Formula	Symmetry	Theory	Result
HfPt5	Cmmm	DFT-r2SCAN	mean Bader charge (Hf) 2.02 e; mean Bader charge (Pt) -0.40 e
VMn₆Ge	P4/mmm	DFT-r2SCAN	mean Bader charge (V) 0.52 e; mean Bader charge (Mn) 0.07 e; mean Bader charge (Ge) -0.94 e
CsLuW₂O₈	P2/c	DFT-r2SCAN	mean Bader charge (Cs) 0.92 e; mean Bader charge (Lu) 2.28 e; mean Bader charge (W) 3.04 e; mean Bader charge (O) -1.16 e
HoRh2Si2	I4/mmm	DFT-r2SCAN	mean Bader charge (Ho) 1.69 e; mean Bader charge (Rh) -1.08 e; mean Bader charge (Si) 0.24 e